DFT results

Task: estimate the LDA result for Hf6NiPt [Pm-3].
Answer: electronic DOS in a window of about ±0.2 eV centered on the Fermi energy 1.102 states/eV per atom

Task: estimate the r2SCAN result for Mn2Sn [P-62m] (spins ferromagnetic).
Answer: electronic DOS in a window of about ±0.2 eV centered on the Fermi energy 0.564 states/eV per atom, degree of spin polarisation around E_F -48.05 % and largest local magnetic moment (spin contribution) 3.443 μ_B

Q: What does r2SCAN give for Fe₃MnSi₄ [R3] ((0001) biaxial strain, ε = -1.6%)?
A: The electronic DOS in a window of about ±0.2 eV centered on the Fermi energy is 0.551 states/eV per atom, the degree of spin polarisation around E_F is -73.79 % and the largest local magnetic moment (spin contribution) is 2.054 μ_B.

Task: estimate the r²SCAN+SOC result for Au₃La₄Pb [Pmm2].
Answer: electronic DOS in a window of about ±0.2 eV centered on the Fermi energy 0.895 states/eV per atom

Q: What does WC give for FePb [P6/mmm] (↑↑↓ spin order)?
A: The electronic DOS in a window of about ±0.2 eV centered on the Fermi energy is 1.152 states/eV per atom, the degree of spin polarisation around E_F is 5.07 %, the largest local magnetic moment (spin contribution) is 2.358 μ_B and the energy difference E − E(ferromagnetic start) is 198.6 meV per Fe atom.

Task: estimate the LDA result for AgLiNi₂Sc₄ [R3̄m].
Answer: electronic DOS in a window of about ±0.2 eV centered on the Fermi energy 0.741 states/eV per atom

Task: estimate the r²SCAN+SOC result for AlAuSc₂ [P4/mmm].
Answer: electronic DOS in a window of about ±0.2 eV centered on the Fermi energy 0.581 states/eV per atom and ⟨v_F⟩ 3.928 10⁵ m/s

Q: What does WC give for Si₄Zr₅ [R3̄m]?
A: The electronic DOS in a window of about ±0.2 eV centered on the Fermi energy is 0.353 states/eV per atom.

Task: estimate the WC result for hexagonal zirconium monoxide [P6̄2m] (P = 5 GPa).
Answer: electronic DOS in a window of about ±0.2 eV centered on the Fermi energy 0.048 states/eV per atom

Q: What does PBEsol give for AgAl₅CoCu [P3m1]?
A: The electronic DOS in a window of about ±0.2 eV centered on the Fermi energy is 0.315 states/eV per atom.

Task: estimate the r2SCAN result for Ta₃Ti₂W₃ [Immm].
Answer: electronic DOS in a window of about ±0.2 eV centered on the Fermi energy 0.993 states/eV per atom

Task: estimate the TASK result for CaPo₄Tl₂ [I4/mmm].
Answer: electronic DOS in a window of about ±0.2 eV centered on the Fermi energy 0.462 states/eV per atom

Task: estimate the HSE06 result for Co₃Pt₅ [Pmm2] (keeping the Co₃Ni₅ lattice).
Answer: electronic DOS in a window of about ±0.2 eV centered on the Fermi energy 0.365 states/eV per atom, degree of spin polarisation around E_F -18.57 % and largest local magnetic moment (spin contribution) 2.114 μ_B

Q: What does r2SCAN give for AlB4NP4 [R3m]?
A: The electronic DOS in a window of about ±0.2 eV centered on the Fermi energy is 0.132 states/eV per atom.

Q: What does r2SCAN give for Hf₂NiSi₄V [Pmm2] (keeping the Hf₂TiNiSi₄ lattice)?
A: The electronic DOS in a window of about ±0.2 eV centered on the Fermi energy is 0.552 states/eV per atom.

Task: estimate the HSE06 result for Nb₂Re₅W [Imm2].
Answer: electronic DOS in a window of about ±0.2 eV centered on the Fermi energy 0.651 states/eV per atom

Q: What does PBEsol give for UBC [Cmcm]?
A: The electronic DOS in a window of about ±0.2 eV centered on the Fermi energy is 1.126 states/eV per atom.

Task: estimate the r2SCAN result for BCo₃Sr [Imma].
Answer: electronic DOS in a window of about ±0.2 eV centered on the Fermi energy 0.635 states/eV per atom, degree of spin polarisation around E_F -56.95 %, VRH shear modulus G 28.74 GPa, polycrystalline Young's modulus (Hill) 78.19 GPa, largest local magnetic moment (spin contribution) 1.606 μ_B and Poisson's ratio (Hill) 0.360

Q: What does PBEsol give for Ti3Mo2Ru5 [P4/mmm]?
A: The electronic DOS in a window of about ±0.2 eV centered on the Fermi energy is 0.685 states/eV per atom, the VRH shear modulus G is 107.5 GPa, the polycrystalline Young's modulus (Hill) is 283.4 GPa, the stiffness matrix element C11 is 427.6 GPa, the stiffness matrix element C12 is 151.6 GPa and the stiffness matrix element C13 is 200.8 GPa.

Task: estimate the revTPSS result for Ti4TaC5 [I4/m] (on the lattice of Zr4TaC5).
Answer: electronic DOS in a window of about ±0.2 eV centered on the Fermi energy 0.268 states/eV per atom

Q: What does PBEsol+SOC give for americium dioxide (AmO₂) [Fm3̄m] ((001) biaxial strain, ε = +0.75%) (remark: doubtful)?
A: The electronic DOS in a window of about ±0.2 eV centered on the Fermi energy is 1.072 states/eV per atom.

Q: What does optB86b-vdW give for Ti3Ag2 [I4/mmm]?
A: The electronic DOS in a window of about ±0.2 eV centered on the Fermi energy is 1.061 states/eV per atom.

Task: estimate the LDA result for 1T-NbS2 [P-3m1] (+2.4% uniaxial strain along [1-100]).
Answer: electronic DOS in a window of about ±0.2 eV centered on the Fermi energy 0.643 states/eV per atom and ⟨v_F⟩ 4.283 10⁵ m/s

Q: What does LDA give for Co₄CuPt₅ [P4/mmm] ((001) biaxial strain, ε = +1%)?
A: The electronic DOS in a window of about ±0.2 eV centered on the Fermi energy is 1.080 states/eV per atom, the degree of spin polarisation around E_F is -52.70 %, the largest local magnetic moment (spin contribution) is 1.837 μ_B, the MAE (positive for easy axis) is 0.555 meV per atom, the MAE per unit volume (positive for easy-axis anisotropy) is 6.962 MJ/m³ and the element-resolved orbital moment for the most magnetic element is 0.080 μ_B.